r²SCAN run on SnRu5Sc6 (Immm, #71) finished: formation energy = -0.65 eV atom⁻¹
SG4 run on Mo3SnS4Se4 (P3m1), P substituting for S (site 2 of 4), 1 in 12 finished: density of states within about 0.4 eV of the Fermi energy = 0.213 states/eV per atom